DFT results

formula; space group; functional; calculated Eg (with SOC) [eV]
NbPtSi; Pnma; r²SCAN; 0.00
orthorhombic Ti4Ta2Ge5; No. 72; r²SCAN; 0.00
Y3RhPt; P21/c; r²SCAN; 0.00
BaMgPdSn2; P4/nmm; r²SCAN; 0.00